Simulation summary

| Compound | Space group | Case | Functional | Remark | Result | experiment |
|---|---|---|---|---|---|---|
| AlPO4 | I-4 | (100) surface, 7.6 Å film | HSE06@PBE | - | calculated bandgap 5.60 eV | bulk AlPO4 (phase not stated): optical gap 8.1 eV |
| zinc-blende GaAs | F-43m | (110) surface, 4.0 Å film | DFT (PBEsol) | - | ionization potential 5.26 eV | ionisation energy 5.5 eV (zinc blende, single crystal, (110) face, cleaved in UHV) |
| ordered Hf$_{0.5}$Zr$_{0.5}$Al$_{3}$ | I4mm, tetragonal | - | DFT (PBE) | - | average DOS within approximately ±0.2 eV of the Fermi level 0.276 states/eV per atom | - |
| MnCoB4 | Pmm2 | - | DFT-LDA | doubtful: it includes the strain energy of another functional's geometry | formation energy -0.35 eV per atom | - |
| W2Mo5 | - | (001) film, about 10 Å thick ({411} on the underlying cubic axes), with Nb for the outermost Mo | optB88-vdW | - | calculated bandgap 0.00 eV | - |
| Al$_{7}$Pt$_{3}$ | Im-3m, cubic | germanium atom occupying an aluminum lattice site (4-fold site), 7.14% Ge substitution | DFT-LDA | doubtful | average DOS within approximately ±0.4 eV of the Fermi level 0.234 states/eV per atom | - |
| InGa2P2As | P3m1 | - | DFT (PBEsol) | - | lattice parameter a 4.002 Å; lattice constant c 9.819 Å | - |
| β-Sn3N4 | P63/m | - | PET-OMat-S (machine-learned potential) | - | polycrystalline shear modulus in the Voigt-Reuss-Hill approximation 29.67 GPa; VRH Young's modulus 81.65 GPa; second-order elastic constant C$_{11}$ 148.2 GPa; second-order elastic constant C$_{12}$ 99.36 GPa; second-order elastic constant C$_{13}$ 64.47 GPa; second-order elastic constant C$_{33}$ 240.3 GPa | Sn3N4 (γ, spinel, Fd-3m): shear modulus 64 GPa (nanoindentation) |
| PdSeS | Pca2$_{1}$, orthorhombic | (100) surface plane, slab thickness = 5.8 Å | DFT (PBEsol) | - | ionization potential 5.38 eV | - |
| SnFe$_{3}$ | P6$_{3}$/mmc, hexagonal | (0001) surface plane, slab thickness = 8.5 Å | DFT (PBEsol) | - | average DOS within approximately ±0.2 eV of the Fermi level 0.747 states/eV per atom; degree of spin polarisation around E$_{F}$ -29.56 %; highest spin moment of any atom 2.368 μ_B | - |
| trigonal Cd3SSeTe | P3m1 | -1.5% biaxial strain in the (0001) plane, indexed on the ordered cell | DFT-LDA | - | calculated occupied-unoccupied gap 0.000 eV | - |
| PbSnSe2 | R-3m | (11-20) surface, 6.5 Å film | DFT (PBE) | - | mean nearest-neighbour distance 2.938 Å; height difference between the highest and lowest nuclei in the film 4.115 Å; min. internuclear distance 2.894 Å | - |
| In5P2As2Sb | I-4m2 | (100) surface, 8.6 Å film | DFT-LDA | - | ionization potential 4.91 eV | - |
| PbF$_{2}$ | P4$_{1}$2$_{1}$2, tetragonal | (001) surface plane, slab thickness = 6.0 Å | r2SCAN meta-GGA | - | conduction band minimum below the vacuum level 1.67 eV | - |
| ordered Si$_{2.5}$Ge$_{0.5}$N$_{4}$ | I-4, tetragonal | - | PET-OMAD-S+D3(BJ) (machine-learned potential) | - | ΔH$_{mix}$ relative to Si$_{3}$N$_{4}$ (I-43d) and Ge$_{3}$N$_{4}$ (I-43d) 3.551 meV per atom | - |
| Nb$_{8}$CN$_{5}$ | C222, orthorhombic | - | PW91 | - | average DOS within approximately ±0.4 eV of the Fermi level 0.420 states/eV per atom | - |